Computed values

formula  symmetry  case  method  remark  surface energy σ [J/m^2]
hexagonal U-Pd-In compound UPdIn(10$\bar{1}$0) surface  P$\bar{6}$2m  6.2 Å film  DFT (PBEsol)  -  1.59
tetragonal Nb-Mo compound NbMo$_4$(100) surface  I4/m  7.1 Å film  r2SCAN+rVV10  -  3.60
monoclinic Ni$_3$Si$_4$ (nickel silicide)  C2/m  (010) slab, 9.0 Å film  DFT-LDA  doubtful: it includes the strain energy of another functional's geometry  2.01
tetragonal Mg-Pd-Ag compound MgPd$_5$Ag$_4$(110) surface  P4/mmm  4.5 Å film  vdW-DF-C09  doubtful: it includes the strain energy of another functional's geometry  1.62
LaIr  P63/mmc  (10-10) surface, 7.7 Å film  vdW-DF-cx  doubtful: it includes the strain energy of another functional's geometry  1.37
tetragonal Mn-Fe-Co compound Mn$_2$FeCo(100) surface  I$\bar{4}$m2  6.9 Å film  MEAM (force field)  -  1.88
monoclinic CaV$_2$O$_6$ (calcium metavanadate)  C2/c  (010) slab, 9.8 Å film  HSE12  doubtful: it includes the strain energy of another functional's geometry  0.47
tetragonal Sc-Zr-Ru compound Sc$_4$ZrRu$_5$(101) surface  P4/mmm  12.5 Å film  r2SCAN+rVV10  -  2.64
tetragonal Y-Zn-Sn compound YZnSn$_2$(100) surface  P4/nmm  4.3 Å film  DFT (PBEsol)  -  1.01
hexagonal Mg-Ni compound MgNi(10$\bar{1}$0) surface  P6$_3$/mmc  4.3 Å film  DFT-LDA  doubtful: it includes the strain energy of another functional's geometry  1.85
hexagonal CsMo$_3$S$_3$ (cesium molybdenum sulfide)  P6$_3$/m  (0001) slab, 8.8 Å film  WC  doubtful: it includes the strain energy of another functional's geometry  0.96
Co2PtNi2Al5  P4/mmm  (101) surface, 8.3 Å film  DFT (PBEsol)  -  2.51